First-principles data

MnCa3O4 [C2/m] (-0.5% (010) biaxial strain) was studied in PBEsol, where its net spin moment equals 0.62 μB per atom.

TaVO4 [Cmmm] (+2.4% [001] uniaxial strain, lateral dimensions fixed) was studied in PBE, where its spin polarization near the Fermi level equals 98.73 %, its maximum local spin moment equals 1.804 μB, its strain energy per atom equals 7.812 meV atom⁻¹ and its uniaxial tensile stress (negative in compression) equals 8.946 GPa.

trizinc diphosphide [Ia-3] was studied in r2SCAN, where its mh* (harmonic average over directions) equals 0.235 m_e.

Within PBE+U, PbSiCO [P3m1] is found to have a calculated VBM–CBM gap of 0.00 eV.

Pb2ZrSnO6 [P4/mmm] (at 8 GPa) was studied in TPSS, where its calculated smallest direct gap equals 2.508 eV.

BiCrO3 [P4mm] was studied in TPSS (remark: not the ground state; doubtful: it includes the strain energy of another functional's geometry), where its E_form equals -1.59 eV atom⁻¹.

Pt3TiSi4 [Pm] (under 4.5 GPa pressure) was studied in PBE, where its maximum first-shell bond length around platinum equals 3.025 Å and its relative volume change equals -2.719 %.

Within PBEsol, SnSi2C3 [P3m1] is found to have an E_form of 0.36 eV atom⁻¹.

HfSi2O6 [C222] ((100) in-plane biaxial strain of -2.4%, no out-of-plane cell relaxation) was studied in PBE (remark: doubtful), where its mh* (harmonic average over directions) equals 1.853 m_e and its strain energy per atom equals 14.22 meV atom⁻¹.

Within RPBE, OsTcO6 [P4/mmm] (at 8 GPa) is found to have a density of states within about 0.2 eV of the Fermi energy of 0.296 states/eV per atom.

La2CuTiS6 [Fm-3m] was studied in PBEsol, where its calculated VBM–CBM gap equals 0.00 eV.

BiFe2AlO6 [R3] (-4.5% biaxial strain in the (0001) plane) was studied in PBE, where its lattice parameter a equals 5.018 Å, its cell length c equals 14.99 Å, its ρ equals 6.759 g/cm3, its mean nearest-neighbour distance equals 1.947 Å, its minimum distance from Al to its nearest neighbors equals 1.917 Å and its maximum first-shell bond length around aluminum equals 1.917 Å.